First-principles data

r2SCAN meta-GGA predicts that MgZn2O3 (Imm2) has a density of 4.76 g/cm³, an energy above competing phases of 47 meV/atom and a cohesive energy of 4.23 eV/atom.
HSE06+D3 gives Na2Li2CaBi2 (R-3m) a calculated least direct gap of 1.27 eV and a density of 5.09 g/cm³.